Q: What does r2SCAN give for Nd2AlO3N in I4mm?
A: The ε_s is 27.4.

Q: What does r2SCAN give for ZrNb3O6 in R-3?
A: The ε_s is 14.1.

Task: estimate the r2SCAN and r2SCAN+rVV10 result for Ta3SBr7 in Cm.
Answer: ε_s 7.4

Task: estimate the r2SCAN result for LaBN2 in P-1.
Answer: ε_s 20.7